We ran optB88-vdW//rev-vdW-DF2 on the reaction CH3N(CH)CH3* + O* → CH3N(C)CH3* + OH* on Ru(0001) (remark: not checked against measurements) and found that its reaction energy for separately adsorbed reactants and products is 0.12 eV. We ran scalar-relativistic LDA on a pair of neutral Br and Cs atoms in vacuum (lowest electronic state found, relative to the separated-atom limit) (remark: not checked against measurements) and found that its two-body interaction energy at 1.3 Å separation is 79.13 eV, its two-body interaction energy at 1.4 Å separation is 54.71 eV, its two-body interaction energy at 1.5 Å separation is 37.76 eV, its two-body interaction energy at 1.6 Å separation is 26.10 eV, its two-body interaction energy at 1.8 Å separation is 11.80 eV and its two-body interaction energy at 2 Å separation is 3.887 eV. We ran detailed balance with unit sticking on optB88-vdW//rev-vdW-DF2 on chd adsorbed on Si-terminated Mo5Si3(110) (chd: 1,3-cyclohexadiene) (remark: the same calculation in rev-vdW-DF2 missed its lab check on binding energies) and found that its common logarithm of the desorption rate coefficient k_des in s⁻¹ at 200 °C is 0.3, its common logarithm of the desorption rate coefficient k_des in s⁻¹ at 300 °C is 3.5 and its common logarithm of the desorption rate coefficient k_des in s⁻¹ at 400 °C is 5.7. When the reaction O-H* + Ru(acac)3 → O-Ru(acac)2* + Hacac (Ru(acac)3 = tris(acetylacetonato)ruthenium) at a full inhibitor layer of (dimethylamino)trimethylsilane (bound by SiMe3(NMe2) + H* → SiC3H9* + C2H7N; 0.7 per nm²) on methylated amorphous SiO2 (a model of SiOCH), with 2.8 Si-CH3 and 1.4 OH per nm² (1.45 nm² cell) is calculated with optB88-vdW//r²SCAN+rVV10 (remark: not checked against measurements; one patch of a glass that a learned potential made; the separated products may be too high; the slab may have a lower form), the reaction energy from the separated reactants to the separated products is 1.04 eV. When an O atom (bonded to 2 Ga and 2 Zn at 1.87 to 2.13 Å) in amorphous In-Ga-Zn oxide (In:Ga:Zn = 1:3:6) (defect-free, quenched sample 1) is calculated with r²SCAN with semicore states (remark: such values missed their lab check; a learned potential made the glass), the ¹⁷O quadrupolar coupling constant C_Q is 4.20 MHz. We ran ωB97M-V without VV10//ωB97X-D3(BJ) on gaseous Ni(C2H4) (name: (ethylene)nickel) and found that its dipole moment is 1.72 D. When an O atom (bonded to 3 In and 1 Zn; 3.23 Å from the defect) at interstitial H (charge -1; as H on metal; nearest metals Zn at 1.7 Å, Zn at 1.9 Å, In at 2.2 Å, Ga at 2.7 Å and Ga at 3.1 Å) in InGaZnO4 quenched into the amorphous state at 3 K ps⁻¹ is calculated with LAK on r²SCAN geometries (remark: such values missed their lab check; a learned potential made the glass; usually not the lowest form at this charge; includes a lasting rearrangement of the glass), the ¹⁷O quadrupolar coupling constant C_Q is 1.58 MHz. We ran r2SCAN on a vacancy of Sc next to interstitial H in cubic Sc2O3 (Ia-3) (in its lowest form at each charge) (remark: not checked against measurements) and found that its Ω_rel for q = -2 with E_F at the valence-band maximum is 4.8 Å^3, its ΔV_rel (q = -2, E_F = E_C) is 2.2 Å^3, its min. slope of formation energy vs. (001) biaxial tensile strain across orientational variants of the defect, q = -2, E_F = VBM is -97 meV/%, its upper bound over defect orientations of the formation energy change per unit tensile biaxial strain in the (001) plane, charge -2, Fermi level at VBM is -26 meV/%, its minimum ∂E_form/∂ε over orientations, uniaxial tension along [110] with lateral relaxation, charge state -2, Fermi level at E_v is -42 meV/% and its max ∂E_form/∂ε for [110] uniaxial stress, tension positive, maximum taken over orientations, charge state q = -2, ε_F = VBM is 20 meV/%.